Simulation summary

Within r2SCAN meta-GGA, the (211) surface of Ba3SnGe3Se (Pnma) is found to have a specific surface energy of 0.41 J/m^2.

The (30-31) surface of Ta4Rh3 (P6/mmm) was studied in r2SCAN meta-GGA, where its specific surface energy equals 2.65 J/m^2.

Within r2SCAN meta-GGA, the (301) surface of CaNd2Os3Si9 (Fmm2) is found to have a specific surface energy of 1.47 J/m^2.

Within r2SCAN meta-GGA, the (10-10) surface of Y3Sc3MoSb2 (P-62m) is found to have a specific surface energy of 1.05 J/m^2.

The (221) surface of beryllium tungstate (BeWO4) (Pm-3n) was studied in r2SCAN meta-GGA, where its specific surface energy equals 0.37 J/m^2.

Within r²SCAN+U, the (100) surface of CuAl3O6 (Cm) (remark: may be polar) is found to have a specific surface energy of 0.84 J/m^2.

Within r2SCAN meta-GGA, the (131) surface of BeGaB3O7 (C2/m) is found to have a specific surface energy of 1.07 J/m^2.

The (101) surface of Zn15Hf16RuO48 (P1) was studied in r2SCAN meta-GGA (remark: perhaps lowered by a distortion), where its specific surface energy equals 1.58 J/m^2.

The (141) surface of Sr2BeMnO5 (Imma) was studied in r2SCAN meta-GGA, where its specific surface energy equals 1.01 J/m^2.

The (001) surface of copper(II) metavanadate (CuV2O6) (Cmmm) was studied in r2SCAN meta-GGA, where its specific surface energy equals 0.35 J/m^2.

The (001) surface of Ta3Be2Si (Cmcm) was studied in r2SCAN meta-GGA, where its specific surface energy equals 3.04 J/m^2.

Within r2SCAN meta-GGA, the (102) surface of NaMgZnAlTe4 (I-4) is found to have a specific surface energy of 0.31 J/m^2.

Within r2SCAN meta-GGA, the (130) surface of SrCoGe2 (Cmcm) (remark: perhaps lowered by a distortion) is found to have a specific surface energy of 0.93 J/m^2.

The (112) surface of Re3TcGa2Al2Si4 (P4mm) was studied in r2SCAN meta-GGA (remark: may be polar), where its specific surface energy equals 2.40 J/m^2.

The (001) surface of CaCu6O8 (C2/m) was studied in r²SCAN+U+rVV10, where its specific surface energy equals 0.42 J/m^2.

The (101) surface of Cd2SnGeN4 (I-4) was studied in r2SCAN meta-GGA (remark: may be polar), where its specific surface energy equals 1.93 J/m^2.

Within r²SCAN+rVV10, the (011) surface of C4N4S3 (Pbcn) is found to have a specific surface energy of 0.19 J/m^2.

The (110) surface of BaSnSeS (P2_1/c) was studied in r²SCAN+rVV10, where its specific surface energy equals 0.40 J/m^2.

The (0001) surface of La3Y3IrGa2 (P-62m) was studied in DFT (PBEsol), where its specific surface energy equals 1.01 J/m^2.

Within r2SCAN meta-GGA, the (001) surface of Ni2TiIn (Pmma) (no spin) is found to have a specific surface energy of 0.71 J/m^2.

Within r2SCAN meta-GGA, the (100) surface of Fe8Ga (I4/mmm) is found to have a specific surface energy of 2.23 J/m^2.

The (031) surface of Hf2Ta4Rh7Sb7 (P1) was studied in r2SCAN meta-GGA (remark: may be polar), where its specific surface energy equals 1.78 J/m^2.

The (001) surface of HfZr2N4 (I-42d) was studied in r2SCAN meta-GGA (remark: may be polar), where its specific surface energy equals 2.03 J/m^2.

The (010) surface of W3SeS5 (Cc) was studied in r²SCAN+rVV10, where its specific surface energy equals 2.12 J/m^2.